Calculated properties

With DFT-PBEsol, we obtain for K5SrCaP3 [#119] (remark: doubtful: the cell and its end members may not have kept one structure) an energy relative to the composition-weighted average of K5Ca2P3 and K5Sr2P3 in their I4/mmm forms of 5.380 meV/atom.